- amorphous 80.2ZrO2·19.8Ta2O5: r2SCAN+rVV10 (remark: a learned potential made the glass) optical dielectric constant 4.66, static dielectric constant κ 24.0
- amorphous 59.2ZnO·18.3In2O3·22.5WO3: r2SCAN+rVV10 (remark: a learned potential made the glass) optical dielectric constant 4.13, static dielectric constant κ 14.8
- amorphous 33.3Al2O3·66.7TiO2: r2SCAN+rVV10 (remark: a learned potential made the glass) optical dielectric constant 4.28, static dielectric constant κ 17.8
- a-Si0.54Al0.26La0.14B0.06O0.795N0.65: r2SCAN+rVV10 (remark: a learned potential made the glass) optical dielectric constant 3.44, static dielectric constant κ 9.76
- amorphous As17Se83: r2SCAN+rVV10 (remark: a learned potential made the glass) optical dielectric constant 8.08, static dielectric constant κ 11.2
- amorphous zirconium silicon strontium oxide (Si/(Zr+Si+Sr) = 0.15, Sr/(Zr+Si+Sr) = 0.09): r2SCAN+rVV10 (remark: a learned potential made the glass) optical dielectric constant 4.23, static dielectric constant κ 19.2
- a-(ZrO2)0.913(Y2O3)0.087: r2SCAN+rVV10 (remark: a learned potential made the glass) optical dielectric constant 4.64, static dielectric constant κ 24.2
- amorphous 46.7SiO2·19.8Bi2O3·33.5PbO: r2SCAN+rVV10 (remark: a learned potential made the glass) optical dielectric constant 3.89, static dielectric constant κ 17.3
- a-Si0.56Ca0.44O1.174N0.258: r2SCAN+rVV10 (remark: a learned potential made the glass) optical dielectric constant 2.92, static dielectric constant κ 9.45
- amorphous 38HfO2·37BaO·25ZrO2: r2SCAN+rVV10 (remark: a learned potential made the glass) optical dielectric constant 3.83, static dielectric constant κ 17.5
- amorphous 49.6ZnO·22.6Ga2O3·17.3In2O3·10.5Al2O3: r2SCAN+rVV10 (remark: a learned potential made the glass) optical dielectric constant 3.76, static dielectric constant κ 12.2
- amorphous 47.3ZnO·22.9Al2O3·19.8In2O3·9.9Ga2O3: r2SCAN+rVV10 (remark: a learned potential made the glass) optical dielectric constant 3.68, static dielectric constant κ 12.0
- amorphous Hf80Y11Ti9 oxide: r2SCAN+rVV10 (remark: a learned potential made the glass) optical dielectric constant 4.43, static dielectric constant κ 20.1
- amorphous 40.7SnO2·19.8Ga2O3·39.5ZnO: r2SCAN+rVV10 (remark: a learned potential made the glass) optical dielectric constant 4.07, static dielectric constant κ 14.2
- a-(SiO2)0.87(MgO)0.13: r2SCAN+rVV10 (remark: a learned potential made the glass; the cells have voids) optical dielectric constant 2.22, static dielectric constant κ 4.54
- a-(SiO2)0.864(La2O3)0.136: r2SCAN+rVV10 (remark: a learned potential made the glass) optical dielectric constant 2.65, static dielectric constant κ 7.62
- a-Ge16Sb13Se71: r2SCAN+rVV10 (remark: a learned potential made the glass) optical dielectric constant 7.48, static dielectric constant κ 11.7
- a-Hf0.64Sc0.28Zr0.08O1.307N0.369: r2SCAN+rVV10 (remark: a learned potential made the glass) optical dielectric constant 5.16, static dielectric constant κ 24.2
- amorphous Si90Mg10 oxide: r2SCAN+rVV10 (remark: a learned potential made the glass) optical dielectric constant 2.23, static dielectric constant κ 4.47
- amorphous 76.3SiO2·16.1GeO2·7.5Al2O3: r2SCAN+rVV10 (remark: a learned potential made the glass) optical dielectric constant 2.28, static dielectric constant κ 4.46
- a-(Al2O3)0.5(Bi2O3)0.5: r2SCAN+rVV10 (remark: a learned potential made the glass) optical dielectric constant 4.05, static dielectric constant κ 18.0
- amorphous 47.1Bi2O3·52.9BaO: r2SCAN+rVV10 (remark: a learned potential made the glass) optical dielectric constant 4.43, static dielectric constant κ 18.8
- amorphous Si78La22 oxynitride with 16% N: r2SCAN+rVV10 (remark: a learned potential made the glass) optical dielectric constant 2.95, static dielectric constant κ 8.57
- a-Zr0.37La0.36Hf0.27O1.108N0.475: r2SCAN+rVV10 (remark: a learned potential made the glass) optical dielectric constant 5.32, static dielectric constant κ 26.3